wurtzite GaN (P63mc), Al on Ga's site next to Be on Ga's site, charge 0, spin 1/2, about Cs symmetry, nucleus: Ga with 4 N at 1.93 to 1.95 Å, 1.94 Å from the atom with the most spin, mean of 2 alike by HSE06 (remark: the isotropic part lacks core polarization) => gallium-69 contact hyperfine constant -95.0 MHz, axial hyperfine coupling constant b of ⁶⁹Ga (with A∥ = a + 2b) -0.50 MHz
β-Ga2O3 (C2/m, No. 12), Te-on-O substitution (Te_O), charge +1, spin 1/2, on the O site with 3 Ga at a mean 1.91 Å, about Cs symmetry, nucleus: Ga with 6 O at 1.94 to 2.10 Å, 4.37 Å from the atom with the most spin, mean of 2 alike by DD-PBE0 on HSE06 geometries (remark: this charge is never the stable one; the isotropic part lacks core polarization) => gallium-69 contact hyperfine constant 17.6 MHz, axial hyperfine coupling constant b of ⁶⁹Ga (with A∥ = a + 2b) 2.47 MHz